[r²SCAN] BCu2Pd3 (space group Cmmm, No. 65): colour CIELAB (L*) = 82, colour CIELAB (a*) = 0.00, colour CIELAB (b*) = 7, colour CIELAB (C*) = 7